Computed values

Within one-shot HSE06 on r²SCAN+rVV10 orbitals and geometries, an M-phase (P21/c) Hf0.5Zr0.5O2 (001) film with 6 layers of metal ions and vacuum on both sides (layer-ordered Hf/Zr, (2×1) surface cell, no adsorbates, 2 Lu on Hf sites with 1 O vacancy per 53 Å² cell, dopants one cation layer below the surface on the face with the lower pre-doping vacuum level) (remark: the same calculation in r2SCAN+rVV10 missed its lab check) is found to have a segregation energy per Lu atom from the film center, negative if favored of -0.165 eV per Lu.